Calculations on a slab cut parallel to the (110) plane of Cu3Ag (t_film ≈ 8 Å, surface ∥ parent {100}_cubic, outermost Ag → Pt) with HSE03 yield a theoretical band gap of 0.0 eV.

With HSE06, we obtain for the HgGeSe (110) surface (space group Pmn21) (6.6 Å thin film) a theoretical band gap of 0.8 eV.

Calculations on the Mo2V5 (100) surface (space group C2/m) (13.4 Å thin film) with PBEsol yield a theoretical band gap of 0.0 eV.

With r2SCAN+SOC, we obtain for the (11-20) surface of Zr3Ta2AlC2 (space group P3m1) (6.3 Å film) a theoretical band gap of 0.0 eV.